Simulation summary

Task: estimate the r2SCAN meta-GGA result for TaNbAuC (No. 166).
Answer: bulk modulus 212 GPa

Task: estimate the r2SCAN meta-GGA result for a (110)-oriented Cd4Te3Se surface (No. 121).
Answer: γ_surf 0.29 J/m^2

Q: What does r²SCAN+rVV10 give for MgInGaS4 (No. 91)?
A: The modulus of elasticity in shear is 38 GPa and the E-modulus is 99 GPa.

Task: estimate the r²SCAN+rVV10 result for tetragonal GeS2 (I-42d).
Answer: modulus of elasticity in shear 17 GPa and E-modulus 42 GPa
In experiments on GeS2 (amorphous), the shear modulus is 6.06 GPa (glass, listed for glass transition range) and the Young's modulus is 20 GPa.

Q: What does r2SCAN meta-GGA give for NbRh4Ge (No. 123)?
A: The formation energy is -0.48 eV per atom.

Q: What does r2SCAN meta-GGA give for Ta7Pb2C6 (No. 164)?
A: The magnetization M is 0.00 μB per atom.

Task: estimate the r²SCAN+U result for EuMg3Mo6O16 (Pm).
Answer: average volume per atom 11.8 Å^3/atom

Task: estimate the r²SCAN+rVV10 result for Y5SiTe4 (I4/m).
Answer: bulk modulus 66 GPa